First-principles data

compound	system	method	remark	result
Si dangling bond (backed by three N) after F addition, near the interface of Si3N4 on the polar faces of Al0.25Ga0.75N	1.0 Å into amorphous Si3N4 from interface 2 (N face, (000-1), of Al0.25Ga0.75N)	HSE06	one site in one model; the site was built around H, so may be tight; a lower structure may be missing; not checked against measurements	binding energy (positive if bound) relative to a free F atom (charge 0 before and after) 6.58 eV; binding energy (positive if bound) relative to a free F atom (Fermi level at the VBM of Al0.25Ga0.75N) 4.46 eV; binding energy (positive if bound) relative to a free F atom (Fermi level at mid-gap of Al0.25Ga0.75N) 5.21 eV; binding energy (positive if bound) relative to a free F atom (Fermi level at the CBM of Al0.25Ga0.75N) 6.31 eV
F-decorated V_O near the interface between Al2O3 and GaN(0001)	1.1 Å into amorphous Al2O3 from interface 2 (N face, (000-1), of GaN)	r2SCAN	one site in one model; the defect moves or rebonds away from this site; not checked against measurements	binding energy (positive if bound) relative to a free F atom (Fermi level at mid-gap of GaN) 6.75 eV; binding energy (positive if bound) relative to a free F atom (Fermi level at the CBM of GaN) 5.57 eV
carbon dangling bond (three silicon neighbors) with added fluorine near the interface between SiO2 and the polar faces of 4H-SiC (model 3)	d = 0.9 Å into 4H-SiC, interface 2: SiO2/C-face 4H-SiC(000-1)	HISS	one site in one model; the site was built around H, so may be tight; a lower structure may be missing; not checked against measurements	binding energy (positive if bound) relative to a free F atom (charge 0 before and after) 3.55 eV; binding energy (positive if bound) relative to a free F atom (Fermi level at the VBM of 4H-SiC) 3.55 eV; binding energy (positive if bound) relative to a free F atom (Fermi level at mid-gap of 4H-SiC) 3.55 eV; binding energy (positive if bound) relative to a free F atom (Fermi level at the CBM of 4H-SiC) 2.10 eV
an O vacancy with added F near the interface of orthorhombic Hf0.5Zr0.5O2(100) on amorphous Al2O3	0.0 Å into the amorphous Al2O3 from interface 1	HSE06	one site in one model; a lower structure may be missing; not checked against measurements	binding energy (positive if bound) relative to a free F atom (Fermi level at the VBM of orthorhombic Hf0.5Zr0.5O2) 2.35 eV; binding energy (positive if bound) relative to a free F atom (Fermi level at mid-gap of orthorhombic Hf0.5Zr0.5O2) 5.13 eV
N on O's site with added F near the interface of amorphous HfO2 on amorphous In2O3	2.3 Å into the amorphous In2O3 from interface 1	r2SCAN	one site in one model; includes a wider rearrangement of the stack; an unsure charge correction; its depth differs with its charge; not checked against measurements	binding energy (positive if bound) relative to a free F atom (Fermi level at the VBM of amorphous In2O3) 4.33 eV
O vacancy with added F near the amorphous La2O3/amorphous SiO2 interface	at a depth of 6.1 Å in amorphous La2O3 from interface 1	HISS	one site in one model; a nearby site is lower; a lower state of another sort isn't counted; a lower structure may be missing; not checked against measurements	binding energy (positive if bound) relative to a free F atom (Fermi level at the VBM of amorphous La2O3) 6.98 eV